When SrAuAl2Ge (I4mm) is calculated with PET-OMAD-S (machine-learned potential), the formation energy is -0.6 eV per atom.